Computed values

PbSrZr2O6 in R3m | PBEsol | m_h* (harmonic average over directions): 1.512 m0